Calculated properties

Ti2CO (space group P-3m1) by SevenNet-0 (machine-learned potential) (remark: without LO-TO splitting) -> highest zone-center phonon 655 cm-1